Computed values

H2O2 cleavage of the Si–N bond in Si(NH2)3–N(SiH3)2 (Si3N4 cluster model) in aqueous solution, without O–O bond scission, 3 further explicit waters, etchant at 1 mol/L, associative path
functional: ωB97M-V/SMD//B3LYP-D4
remark: this method missed its lab check
ΔE_elec of the adduct intermediate Int3 vs. separated reactants: -96.6 kJ mol⁻¹
ΔE_elec of the product complex vs. separated reactants: -90.1 kJ mol⁻¹